Simulation summary

At the DFT-LDA level, monoclinic (P21/c) Hf0.5Zr0.5O2 with Mg on 3.12% of the cation sites and W on 3.12% of the cation sites (stress-free, one quasi-random Hf15Zr15MgWO64 cell) (remark: not checked against measurements) shows a shortest axis of the pseudocubic unit cell of 5.058 angstrom, a pseudocubic lattice parameter bpc, with apc ≤ bpc ≤ cpc of 5.150 angstrom and a longest pseudocubic lattice constant of 5.217 angstrom.